Calculated properties

crystal; space group; system; functional; bulk modulus K [GPa]
AuFe; P4/mmm, No. 123; -; PET-OMat-S (machine-learned potential); 136
MoAl3C4; R-3m, No. 166; -; PBEsol; 230
Os2YGe2; I4/mmm, No. 139; -; PBEsol; 164
Au6Si; P4/mmm, No. 123; -; HSE06; 137
WNb6Si; Pm-3, No. 200; at the lattice parameters of V6WSi; PBEsol; 472
PbCo4Sc5; P4/mmm, No. 123; -; PBEsol; 95
ScB3N4; P-43m, No. 215; -; SG4; 275
Zn3CdS3Se; Cm, No. 8; at the lattice parameters of MgZn3S3Se; PBEsol; 77
Pt5Mo3; P4/mmm, No. 123; -; PET-OMat-S (machine-learned potential); 242
Sc4InGaN2; P-6m2; -; PBEsol; 112
AlSH; P-6m2, No. 187; -; PET-OMAD-S (machine-learned potential); 96
Ga2AlHf; P4/mmm, No. 123; -; PBEsol; 109
Ag3PTe4; P-43m, No. 215; -; PBEsol; 52
TiCo2Ce2GeH2; P4mm, No. 99; -; SevenNet-l3i5 (machine-learned potential); 78
C7H5P; Pc; -; r2SCAN+D3(BJ); 8
InMn2Ta; P4/mmm, No. 123; -; PET-OMat-S (machine-learned potential); 85
FeC4N6; P42/mnm; -; r2SCAN; 63
HfZrN2; P3m1, No. 156; -; PET-OMat-S (machine-learned potential); 243
WPd3; Pm-3n; on the lattice of WNi3; PBEsol; 713
quaternary Heusler SnCoRhMn; -; -; r2SCAN; 165
PdFe3Ir3; Cmcm, No. 63; -; MACE-MPA-0 (machine-learned potential); 201
TlAgO2; R-3m, No. 166; -; SevenNet-0 (machine-learned potential); 82
LuTlTe2; P6_3/mmc, No. 194; -; MACE-MPA-0 (machine-learned potential); 28
L12 Ru3Nb; Pm-3m, No. 221; -; MACE-MPA-0 (machine-learned potential); 248
SnLi2MgS4; I-42m, No. 121; -; PBEsol+D3(BJ); 44
Ir2Ti; Pnma, No. 62; -; r2SCAN; 284
GaZnSiN3; Cc, No. 9; -; MACE-MPA-0 (machine-learned potential); 177
MnCo2Ni8; C2/m; -; MEAM (force field); 190
NiRu2; C2/m, No. 12; -; SevenNet-0 (machine-learned potential); 264
Ti3CrC2N2; P3m1, No. 156; -; MACE-MPA-0 (machine-learned potential); 263
Ni4SiGe; Pmn2_1, No. 31; -; SevenNet-0 (machine-learned potential); 156
Al2AgCuTe4; P1, No. 1; -; PET-MAD-S 1.6 (machine-learned potential); 47